| crystal | space group | theory | calculated E_gap [eV] |
|---|---|---|---|
| AgSbBr4 | C2/c | QSGW | 3.91 |